Simulation summary

Formula	Space group	System	Functional	Remark	Result
antipolar orthorhombic (Pbca) ZrO2 with Ga on 3.12% of the cation sites and F on 1.56% of the anion sites	-	stress-free, one quasi-random Zr31GaO63F cell	r2SCAN+rVV10	-	V per cation 33.55 Å3
a-InGaO (In:Ga = 1:2)	-	O atom (bonded to 2 In and 1 Ga; 3.96 Å from the defect) at an O vacancy (charge +2; the missing O was bonded to 2 In and 1 Ga; nearest metals Ga at 2.1 Å, In at 2.4 Å, In at 2.7 Å, Ga at 3.0 Å and Ga at 3.4 Å)	DFT (r2SCAN)	not checked against measurements; a learned potential made the glass; without the cell's charged background, about 0.2 eV higher per unit of positive charge; with the core hole its sign may differ	initial-state chemical shift of the O 1s binding energy from its mean in the defect-free film -0.17 eV; initial-state O 1s core-level binding energy shift relative to the same atom in the defect-free structure 0.21 eV
hydrogenated amorphous carbon (a-C:H) with 36% H (modelled as C96H54)	-	one Ar atom, at one cell's lowest site, centred 2.4 Å from the nearest atom of the undisturbed glass, closest contact Ar to H 2.55 Å	PBE0-D3(BJ) on r2SCAN+rVV10 geometries	not checked against measurements; the glass is a bond-switching model	solution energy E_sol (gas-phase reference, negative = bound) 0.03 eV
monoclinic ZrO₂, space group P21/c, doped with aluminum (6.25% of cation sites) and containing 1.56% compensating oxygen vacancies	-	clamped to the polar phase's (001) plane at -2% biaxial strain, in its own lowest orientation, one quasi-random Zr30Al2O63 cell	DFT (LDA)	not checked against measurements	relative energy (polar Pca2_1 film = 0) -17.9 meV per formula unit
a-GaZnO (Ga:Zn = 1:1)	-	Zn atom (with a share of the trapped electrons; neighbours O at 1.87, 1.91 and 2.28 Å; nearest metal Ga at 2.51 Å; 1.9 Å from the defect) at an O vacancy holding one H (charge -1; as H on metal; the missing O was bonded to 2 Ga and 2 Zn; nearest metals Ga at 1.5 Å, Ga at 1.6 Å, Zn at 1.9 Å, Zn at 2.4 Å and Zn at 2.9 Å)	DFT (r2SCAN)	not checked against measurements; a learned potential made the glass; metals trap two of the electrons, and in HSE06 such forms are almost never as stable as charge +1; without the cell's charged background, about 0.2 eV higher per unit of positive charge; with the core hole its sign may differ	initial-state chemical shift of the Zn 1s binding energy from its mean in the defect-free film 0.51 eV; initial-state Zn 1s core-level binding energy shift relative to the same atom in the defect-free structure 0.64 eV
amorphous In-Zn oxide (In:Zn = 1:2)	-	O atom (bonded to 4 Zn; to 2 In and 3 Zn without the defect; 3.82 Å from the defect) at an O vacancy holding one H (charge +1; as H on metal; the missing O was bonded to 4 In; nearest metals In at 1.9 Å, In at 2.2 Å, In at 2.5 Å, Zn at 2.9 Å and In at 2.9 Å)	DFT (r2SCAN)	such values missed their lab check; a learned potential made the glass	¹⁷O quadrupolar coupling constant C_Q 2.20 MHz; electric-field-gradient (EFG) asymmetry η 0.73
wurtzite AlN co-doped with Sr (12.5% of cation sites) and Sn (12.5% of cation sites)	-	stress-free, one quasi-random Al36Sr6Sn6N48 cell	hybrid DFT (HSE06)	the same calculation in r2SCAN+rVV10 missed its lab check	high-frequency relative permittivity ε∞ perpendicular to c 4.70; extraordinary component of the high-frequency dielectric tensor, E ∥ c 4.81
bare W(110)	-	reaction Hf(MeCp)2Me(OMe) → C14H19HfO* + H* (by C-H scission; Hf(MeCp)2Me(OMe) = methoxo(methyl)bis(methylcyclopentadienyl)hafnium) at a full inhibitor layer of pyridine (bound by pyridine → C5H4N* + ½ H2; 4.7 per nm²), 1.48 nm² cell, gas at 10 Pa	transition-state theory on rev-vdW-DF2//r2SCAN+rVV10	not checked against measurements; the inhibitors move aside, over an unknown barrier; with estimated vibrations	Arrhenius activation energy of the reaction from the adsorbed state at 250 °C 2.47 eV; lg(k/s⁻¹) for the reaction starting from the adsorbed state, 250 °C -13.1; log10 of the probability of reaction per gas-surface collision at 250 °C -27.2
Ga₂O₃ (amorphous)	-	O atom (bonded to 3 Ga; 3.19 Å from the defect) at interstitial H (charge -1; as a hydroxyl; nearest metals Ga at 2.4 Å, Ga at 2.7 Å, Ga at 3.6 Å, Ga at 3.7 Å and Ga at 3.7 Å)	DFT (r2SCAN)	such values missed their lab check; a learned potential made the glass; metals trap two of the electrons, and in HSE06 such forms are almost never as stable as charge +1	¹⁷O quadrupolar coupling constant C_Q 5.12 MHz; electric-field-gradient (EFG) asymmetry η 0.48
Al_2 on bare Ge(100)-p(2×2) featuring buckled surface dimers, no passivation	-	lowest form found, unreacted with the surface	r2SCAN+rVV10	this method missed its lab check; may include a change of the surface itself	−E_form per atom of the adsorbed cluster, relative to isolated adatoms (positive = stable) 0.63 eV; E_detach (one atom to an isolated adatom) 1.27 eV; energy per metal atom referenced to the bulk phase of the metal 0.10 eV; binding energy per atom relative to free atoms (positive = bound) 3.64 eV
tetragonal (P42/nmc) phase of ZrO₂ doped with Ga on 6.25% of cation sites, with 1.56% of the O sites vacant for charge compensation	-	clamped to the polar phase's (001) plane at -2% biaxial strain, in its own lowest orientation, one quasi-random Zr30Ga2O63 cell	DFT (LDA)	not checked against measurements	shortest pseudocubic lattice parameter 4.907 Å; intermediate axis length of the pseudocubic unit cell 5.061 Å; long-axis lattice parameter of the pseudocubic cell 5.093 Å
monoclinic HfO2	P21/c	interstitial Rh, net spin 1 μB at charge +2 and 0 μB at charge +1	hybrid DFT (HSE06)	the host also self-traps holes; such values missed their lab check	spectral width of the emission at T = 0 K (h⁺ capture, initial q = +1) 0.48 eV
a-InGaO (In:Ga = 1:5)	-	Ga atom (bonded to 5 O; 3.23 Å from the defect) at an O vacancy holding two H (charge +2; as one H on metal and a hydroxyl; the missing O was bonded to 1 In and 3 Ga; nearest metals Ga at 1.9 Å, Ga at 2.2 Å, Ga at 2.3 Å, In at 2.5 Å and Ga at 3.6 Å)	DFT (r2SCAN)	not checked against measurements; a learned potential made the glass; without the cell's charged background, about 0.2 eV higher per unit of positive charge; with the core hole its sign may differ	initial-state chemical shift of the Ga 1s binding energy from its mean in the defect-free film -0.33 eV; initial-state Ga 1s core-level binding energy shift relative to the same atom in the defect-free structure 0.10 eV
0.25 ML O(fcc)/Ir(111)-(2×2)	-	C atom (bonded to O and 2 C, and to O of the surface) of intact adsorbed hexafluoroacetylacetone (enol), coverage 0.98 per nm²	PBEsol ΔSCF on r2SCAN+rVV10 geometries	its lab check passed, but had no case like this; a bond of the surface opens	Fermi-referenced C 1s XPS binding energy calibrated to a single measured peak 287.53 eV
(101) surface of α-cristobalite SiO₂ bearing 2.4 trimethylsiloxy and 2.4 OH groups per nm²	-	etch step (*O)Si(CH3)3 + HF(g) → *OH + SiF(CH3)3(g) (HF breaking the last Si-O back bond), 1.63 nm² cell	r2SCAN+rVV10	-	ZPE(TS) − ZPE(adsorbed state) 0.00 eV; ZPE correction to the transition-state energy (vs. separated reactants) 0.09 eV; zero-point energy correction to the pre-reaction adsorption energy 0.08 eV; reaction ZPE change, ΔZPE_rxn (separated products minus separated reactants) 0.03 eV
cubic STO	-	molybdenum incorporated on the strontium sublattice (Mo_Sr)	r2SCAN with HSE06 band edges	a charge may not be stable; such peaks were too low in GaN	peak emission energy Eem for hole capture at charge +3 (if radiative) 1.18 eV
regular Si-O bond near the interface of SiO2 on GaN(1-100)	-	1.3 Å into the amorphous SiO2 from interface 1, total charge 0, reaction: Si-O + H2 → Si-H + H-O	r2SCAN+rVV10 + transition-state theory with a kT/h prefactor	one path at one site in one model; not checked against measurements	log10 of the zero-point-energy-corrected forward reaction frequency in Hz (s⁻¹) at 125 °C -24.6; log10 of the zero-point-energy-corrected forward reaction frequency in Hz (s⁻¹) at 400 °C -9.0; log10 kr (s⁻¹, ZPE-corrected, T = 125 °C) -2.5; log10 kr (s⁻¹, ZPE-corrected, T = 400 °C) 4.0
a-Si:H with 10 at.% H (H₁₂Si₁₀₈ model)	-	reaction Si-Si + HF → Si-F + H-Si of one molecule with one Si-Si bond, mean over 2 typical bonds	rev-vdW-DF2 on r2SCAN+rVV10 geometries	the same calculation in r2SCAN+rVV10 missed its lab check on reaction energies; a learned potential made the glass; some cells of the glass have a lower form; many such bonds gave no path	energy of the product minus that of the free molecule plus the empty glass -0.15 eV
reaction Ru(PhEt)(chd)* + O* → Ru(cyclo[C(CH2CH2)CHCHCHCHCH])(chd)* + OH* on Ru(10-15)	-	PhEt: ethylbenzene, chd: 1,3-cyclohexadiene	rev-vdW-DF2	this method puts whole depositions too far uphill; a bond is so stretched that an adsorbate may be little more than its pieces	reaction energy for separately adsorbed reactants and products 0.49 eV
gas-phase dissociation SnF4(C2H4)⁺ (in loosely held pieces) → SnF4⁺ + C2H4	-	-	ωB97M-V//ωB97X-D3(BJ)	not checked against measurements	0 K dissociation energy 4.18 eV
the 180° domain wall on (21-30) in wurtzite AlN	-	an IDB* with a kink every 2½ cells, whose step moves those kinks, at -2% biaxial strain across the polar axis	HSE06 on r2SCAN+rVV10 geometries	not checked against measurements; small changes of the gap are unreliable	theoretical band gap (of a single domain, on the supercell's k-mesh) 6.02 eV; theoretical band gap (with the walls, on the supercell's k-mesh) 5.92 eV; valence band edge relative to the single-domain value 0.08 eV; ΔEc relative to a single domain -0.02 eV
molecular O₂ at an interstitial site in a-In-Zn-O (In:Zn atomic ratio 1:3)	-	at a site beside a void where it rests at charge 0 as a triplet O2 molecule, with O bonded to no metal, and O bonded to Zn at 2.47 Å, Fermi level at the conduction band minimum, against O2 gas	HISS	a learned potential made the glass; not checked against measurements, and a related check on crystals missed; without dispersion; one site in one model	formation energy of the defect in the 0 charge state 1.21 eV; formation energy of the defect in the -1 charge state 0.21 eV
Mn(CO)₃ + Cl channel of gas-phase MnCl(CO)₃ dissociation	-	-	r2SCAN-D4//ωB97X-D3(BJ)	not checked against measurements	bond dissociation energy D_0 4.36 eV
cubic In₂O₃ (space group Ia-3) in which Sn replaces 3.12% of the In atoms (9.5×10²⁰ cm⁻³)	-	periodic array of neutral dopants, site beside 6 O, at the undoped r2SCAN lattice, site symmetry -3, no spin-orbit coupling	TASK on r2SCAN geometries	not checked against measurements; another form is close in energy, and other methods may prefer it	host-core-aligned shift of the valence band maximum (VBM) with doping -0.042 eV; unfolded spectral weight of the valence band maximum 96 %; projection of the VBM state onto Sn 0.1 %; doping-induced conduction band edge shift (aligned at the host cores) -0.134 eV; band-unfolding weight of the CBM state 99 %; proportion of the CBM wavefunction residing on Sn 2.8 %
dizirconium silicide (Zr₂Si)	I4/mcm	V_Zr-V_Si divacancy	DFT (r2SCAN)	this method missed its lab check on diffusion in compounds; its lowest form is 2 × Si vacancy plus Si on Zr's site; a lower path may exist; uses lower magnetic states in which it wasn't relaxed	migration barrier in the basal plane 1.63 eV; activation energy for diffusion in the basal plane (formation + migration), stoichiometric crystal at 300 °C 7.37 eV; in-plane (basal) migration barrier Em (reference: lowest metastable intermediate on the path) 1.58 eV
a shorted capacitor of tetragonal (P4mm) PbTiO3 (001) between Ir-ended IrAl(001) electrodes	-	17 cation planes thick, ending in PbO, CsCl-type IrAl strained to fit the film, abrupt single-domain model	spin-polarized r2SCAN+rVV10 on geometries relaxed without spin	the same calculation in r2SCAN+rVV10 missed its lab check; the electrode is strained by up to 8.3%; sensitive to the k-mesh; includes any change in the interface's bonding	change in electron barrier height on polarisation reversal (pointing away from the electrode minus towards it) -0.01 eV
addition WOF₄(g) + H₂O(g) → W(OH)₂F₄(g)	-	-	transition-state theory with Eckart tunneling on ωB97M-V//ωB97X-D3(BJ) (ωB97X-V for some structures)	not checked against measurements; may be far slower at low pressure	base-10 logarithm of the high-pressure-limit probability of reaction per collision at 100 °C -13.2; base-10 logarithm of the high-pressure-limit probability of reaction per collision at 200 °C -11.4; base-10 logarithm of the high-pressure-limit probability of reaction per collision at 300 °C -10.2; base-10 logarithm of the high-pressure-limit probability of reaction per collision at 400 °C -9.2
interstitial O in amorphous InGaZnO4	-	at a site where it rests at charge 0 as a peroxide ion, with O bonded to In at 2.15 Å, Ga at 2.20 Å, In at 2.30 Å, and O bonded to Ga at 1.95 Å, Zn at 2.13 Å, Fermi level at the conduction band minimum, against ½O2	HSE06 (relaxed in HSE06)	a learned potential made the glass; not checked against measurements, and a related check on crystals missed; one site in one model	formation energy of the defect in the 0 charge state 0.89 eV
titanium monoboride (TiB)	Pnma	-	r2SCAN+rVV10//rev-vdW-DF2	not checked against measurements	ΔHf(298 K), harmonic approximation -0.925 eV atom⁻¹
reaction of gaseous NbI₅ with 9/2 SiH₃CH₃(g) to give solid NbSi₂, 5/2 SiI₂(g), 27/4 H₂(g) and 9/2 CH₃(g)	-	-	rev-vdW-DF2	this method missed its lab check, putting depositions too far uphill	reaction energy (electronic) 11.01 eV; reaction free energy at 200 °C with each gas at 1 bar 5.00 eV; reaction free energy at 300 °C with each gas at 1 bar 3.93 eV; reaction free energy at 400 °C with each gas at 1 bar 2.84 eV
amorphous oxide with a metal composition of In:Ga:Zn = 1:3:2	-	O atom (bonded to 1 Ga and 2 Zn; 1.86 Å from the defect) at an O vacancy holding two H (charge +2; as one H on metal and a hydroxyl; the missing O was bonded to 2 Ga and 1 Zn; nearest metals Ga at 1.7 Å, Zn at 1.9 Å, Ga at 2.5 Å, Ga at 3.1 Å and In at 3.5 Å)	HSE06 on r2SCAN geometries	such values missed their lab check; a learned potential made the glass	¹⁷O quadrupolar coupling constant C_Q 3.64 MHz
Si(100)-(2×1), with one OH and one H on each dimer, and every OH on the same side of the row	-	surface Si atom (bonded to H and 2 Si, and to C of the adsorbate; 1.4 Å below the adsorbate-free surface's top heavy atom) beside reacted acetylacetone (enol) (inserted into a surface Si-Si bond), coverage 0.85 per nm²	r2SCAN+rVV10	other products may be lower	Si-H bond distance 1.50 Å; internuclear distance of the silicon-silicon bond 2.36 Å; Si–C bond length to the adsorbate 1.95 Å